DFT results

1. GaAl6P3As4 (C2/m), beryllium replacing aluminum (Be_Al) (next to 5 As and 1 P), 1 in every 18 substituted: PBEsol average DOS within approximately ±0.4 eV of the Fermi level 0.387 states/eV per atom
2. ordered Hf0.5Zr0.5Al2 (F-43m), neutral hafnium vacancy (V_Hf), 24-atom simulation cell: MS-B86bl average DOS within approximately ±0.4 eV of the Fermi level 0.412 states/eV per atom
3. NiGaSn2O6 (R3): LDA average DOS within approximately ±0.4 eV of the Fermi level 0.264 states/eV per atom, near-E_F spin polarization -78.10 %, maximum atom-resolved spin moment 1.281 Bohr magnetons
4. FeIr6Pt (P4/mmm), Ag substituting for Ir (next to 2 Fe, 8 Ir and 2 Pt), 1 in 24: HSE06 average DOS within approximately ±0.4 eV of the Fermi level 0.684 states/eV per atom, near-E_F spin polarization 5.27 %, net μ_spin per cell 14.52 Bohr magnetons, maximum atom-resolved spin moment 3.680 Bohr magnetons
5. ordered SnSSe0.75Te0.25 (Pm): r2SCAN+D3(BJ) average DOS within approximately ±0.4 eV of the Fermi level 0.082 states/eV per atom
6. PtAgBi2O6 (R3), neutral silver on the bismuth site (Ag_Bi) (site 2 of 2), 30-atom simulation cell: BLYP (remark: doubtful: the average over energy may be far from the value at the Fermi level itself, and can even change the other way) average DOS within approximately ±0.4 eV of the Fermi level 0.367 states/eV per atom
7. Nb4Ru5Zn (P4/mmm), neutral zinc vacancy (V_Zn), 40-atom simulation cell: PBEsol average DOS within approximately ±0.4 eV of the Fermi level 0.951 states/eV per atom
8. VRh3 (Pm-3m), hafnium replacing vanadium (Hf_V), 1 in every 8 substituted: HSE06 average DOS within approximately ±0.4 eV of the Fermi level 0.426 states/eV per atom